Computed values

Q: What does MACE-MPA-0 (machine-learned potential) give for a neutral Ga vacancy in chalcopyrite CuGaSe2 (I-42d) (32-atom cell, from the pure elements)?
A: The formation energy is 2.20 eV.

Q: What does PBE give for substitutional Ga on the Si site (Ga_Si) (next to 1 C) in GeSi3C3Sn (No. 156) (substitution level 1/12)?
A: The density of states within about 0.4 eV of the Fermi level is 0.131 states/eV per atom.

Task: estimate the PBEsol result for substitutional Sb on the Ge site (Sb_Ge) (site 2 of 2) in ordered Ge0.375Si0.625 (No. 25) (biaxial ε∥ = +1.5% on (001), doping level 1/12).
Answer: lattice constant a 3.969 Å, lattice constant b 7.935 Å, lattice constant c 5.473 Å, mean distance from the doped site to its 4 nearest neighbours 2.584 Å and change in volume per atom 0.270 %

Task: estimate the r2SCAN result for a neutral missing C atom (V_C) (site 2 of 3) in ZrTa4C5 (No. 166) (40-atom supercell).
Answer: mean outward shift of the defect site's first shell of neighbours 0.056 Å and largest shift of a host atom 0.074 Å

Task: estimate the PBE result for Ti3CN2 (No. 164) (remark: doubtful: it includes the strain energy of another functional's geometry).
Answer: formation energy -1.45 eV/atom

Q: What does PBE+D3(BJ) give for substitutional Sb on the Pt site (Sb_Pt) (next to 2 Se and 4 Te) in Pt5SSe5Te4 (No. 8) (10% Sb-doped)?
A: The density of states within about 0.4 eV of the Fermi level is 0.334 states/eV per atom.

Task: estimate the PBEsol result for the (100) surface of Ga2AlP3 (I-4m2) (3.9 Å film).
Answer: calculated band gap 1.97 eV

Task: estimate the rev-vdW-DF2 result for PtMoSe3Te (P3m1).
Answer: lattice constant a 3.477 Å and lattice constant c 12.81 Å

Q: What does optB88-vdW give for Li2MnCoP2 (No. 115)?
A: The density of states within about 0.4 eV of the Fermi level is 0.543 states/eV per atom.

Q: What does HSE06@PBE give for a (11-20)-oriented ordered AlP0.5Sb0.5 surface (No. 156) (slab thickness = 12.3 Å)?
A: The calculated band gap is 1.40 eV.

Task: estimate the SevenNet-0 (machine-learned potential) result for a neutral Ti-on-Zr antisite defect (Ti_Zr) in ordered Zr0.5Ti0.5C (No. 166) (vs. pure elements, 28 atoms/cell).
Answer: formation energy -0.08 eV

Task: estimate the PBE0@PBE result for the (110) surface of GaAlN2 (P4/mmm) (14.5 Å film).
Answer: calculated smallest direct gap 3.318 eV